The reaction GeH3* → GeH2* + H* (decomposition of an adsorbed fragment; the group's H moves to a surface Si atom that is two bonds from its site, and its Ge atom bonds to a surface Si atom that is bonded to its site) at the two atoms of one dimer (Si-GeH3 and Si-H) on otherwise clean Si(001)-2×1 at ε∥ = −3.0% (lateral cell area of 2.22 nm²) was studied in transition-state theory on HSE06-D3(BJ)//r²SCAN+rVV10 (remark: r2SCAN+rVV10 missed its lab check on barriers; a bare dimer is flat rather than buckled in some state; a state with two lone dangling bonds may have a lower, spin-polarized form), where its log10[k(400 °C)/s⁻¹] equals 7.2, its log10[k(600 °C)/s⁻¹] equals 8.4, its log10[k(800 °C)/s⁻¹] equals 9.3 and its log10[k(1000 °C)/s⁻¹] equals 9.8.
Within transition-state theory on rev-vdW-DF2//r²SCAN+rVV10, the ligand transfer F* + Hacac → acac* + HF, which hands acac to a top Hf atom (originally bonded to 6 F) on HfF4(100) surface (A = 1.52 nm² per surface cell) (remark: r2SCAN+rVV10 missed its lab check on barriers; the products lie above the transition state) is found to have a log10 of the rate coefficient in s⁻¹ for crossing the activation barrier from the adsorbed state, 150 °C of 6.9, a log10 of the rate coefficient in s⁻¹ for crossing the activation barrier from the adsorbed state, 250 °C of 8.1 and a log10 of the rate coefficient in s⁻¹ for crossing the activation barrier from the adsorbed state, 350 °C of 8.9.
Within transition-state theory on ωB97M-V//r²SCAN+rVV10 with a CCSD(T) cluster correction, the reaction O-H* + (O)2AlCl* → (O)3Al* + HCl (later ligand exchange; following O-H* + AlCl3 → O-AlCl2* + HCl and then O-H* + O-AlCl2* → (O)2AlCl* + HCl; the grafted Al is bonded to two O and one OH of the surface) on amorphous SiO2 with 4.1 OH per nm² (1.45 nm² cell) (remark: r2SCAN+rVV10 missed its lab check on barriers; one patch of a glass that a learned potential made; the products lie above the transition state) is found to have a log10[k(100 °C)/s⁻¹] of 0.1, a log10[k(200 °C)/s⁻¹] of 2.8, a log10[k(300 °C)/s⁻¹] of 4.6 and a log10[k(400 °C)/s⁻¹] of 5.9.
Within transition-state theory on rev-vdW-DF2//r²SCAN+rVV10, the reaction Mg (adatom) + In (top layer) → Mg (top layer) + In (adatom) (an adatom's exchange into the top layer) on unpassivated clean InP(110) surface (lateral cell area of 1.47 nm²) (remark: not checked against measurements; its electronic state is in doubt) is found to have a log10[k(400 °C)/s⁻¹] of 7.6, a log10[k(550 °C)/s⁻¹] of 8.6 and a log10[k(700 °C)/s⁻¹] of 9.3.
The reaction Cl* + H* → HCl(g) (recombinative desorption) at neighbouring atoms of two dimers in one row (Si-Cl and C-H) on 2×1-reconstructed Si(001), otherwise H-terminated (lateral cell area of 2.36 nm²) was studied in transition-state theory on r²SCAN+rVV10 (remark: this method missed its lab check on barriers; a higher saddle may lie on the way; a lower path may exist; other bonds change too; the products lie above the transition state; the saddle may be that of another motion; the surface rearranged as it relaxed), where its log10[k(400 °C)/s⁻¹] equals -9.5, its log10[k(600 °C)/s⁻¹] equals -3.8, its log10[k(800 °C)/s⁻¹] equals -0.2 and its log10[k(1000 °C)/s⁻¹] equals 2.3.
Within transition-state theory on r²SCAN+rVV10, the reaction Si-H* + Hf(NMe2)4 → Si-Hf(NMe2)3* + HNMe2 (ligand exchange on a hydrogen-ended surface) on H-terminated Si0.5Ge0.5(100)-(2×1) with one H per dimer atom (lateral cell area of 1.22 nm²) (remark: not checked against measurements; a lower path may exist; one random arrangement of the alloy) is found to have a lg(k/s⁻¹), adsorbed state → TS, at 100 °C of 5.9, a lg(k/s⁻¹), adsorbed state → TS, at 200 °C of 7.4, a lg(k/s⁻¹), adsorbed state → TS, at 300 °C of 8.4 and a lg(k/s⁻¹), adsorbed state → TS, at 400 °C of 9.1.
The reaction NH3(g) → NH2* + H* (dissociative adsorption; NH2 goes to the Ga atom and H to the N atom) at two bonded surface atoms (bare Ga and bare N) on clean Al0.25Ga0.75N(10-10) (1.29 nm² cell) was studied in transition-state theory on RPBE//r²SCAN+rVV10 (remark: r2SCAN+rVV10 missed its lab check on barriers; one random arrangement of the alloy; the adsorbed state is at another site), where its lg(k/s⁻¹), adsorbed state → TS, at 700 °C equals 7.9, its lg(k/s⁻¹), adsorbed state → TS, at 900 °C equals 8.9 and its lg(k/s⁻¹), adsorbed state → TS, at 1100 °C equals 9.5.
The reaction N-H* + W(NtBu)2(NMe2)2 → N-W(NtBu)2(NMe2)* + HNMe2 (first ligand exchange) on β-Si3N4(0001) surface with 6.0 NH2/nm² and 6.0 NH/nm² (lateral cell area of 1.50 nm²) was studied in transition-state theory on ωB97M-V//r²SCAN+rVV10 (remark: r2SCAN+rVV10 missed its lab check on barriers), where its lg(k/s⁻¹), adsorbed state → TS, at 100 °C equals 0.5, its lg(k/s⁻¹), adsorbed state → TS, at 200 °C equals 3.0, its lg(k/s⁻¹), adsorbed state → TS, at 300 °C equals 4.7 and its lg(k/s⁻¹), adsorbed state → TS, at 400 °C equals 5.8.